First-principles data

CsKTe (P4/nmm) | r2SCAN+rVV10 | lattice thermal conductivity along the most conductive direction at 300 K (BTE, r2SCAN) 0.96 W/(m·K)
uzonite (As$_{4}$S$_{5}$) | PBEsol, with the gap widened to HSE06's | ε$_{∞}$ (scissor-corrected to the HSE06 gap) 5.7 | static dielectric constant ε$_{0}$ with a scissor correction to the HSE06 gap 7.1
cubic Sc$_{3}$MgRh$_{4}$ (Im$\bar{3}$m), spin-orbit: if heavy | r²SCAN | phonon-limited resistivity at 300 K along the most conductive direction (r2SCAN, with any spin-orbit correction) 4.99 μΩ cm | maximum-to-minimum directional resistivity ratio from r2SCAN with any spin-orbit coupling correction 1.00 | Ziman resistivity ρ$_{e}$-ph at T = 77 K (r²SCAN plus SOC correction, if any) 0.71 μΩ cm | r2SCAN phonon-limited temperature coefficient of resistivity α at 300 K with any correction for spin-orbit coupling 0.371 % per K | Drude relaxation time at 300 K (r2SCAN, with any spin-orbit correction) 38.2 fs | Drude plasma frequency from r2SCAN, SOC-corrected where applicable 5.07 eV
monoclinic Cs$_{2}$Zn$_{3}$SnP$_{4}$ (Cm) | Slack's formula on r2SCAN+rVV10's elastic constants | Slack-model lattice thermal conductivity κ$_{L}$ at 300 K 5.2 W/(m·K)